Crystal & Space group & System & Method & Surface energy [J/m2] \\
\hline
Ti4SiC2S & P-6m2 & (11-20) surface, 4.6 Å film & PBEsol & 2.56 \\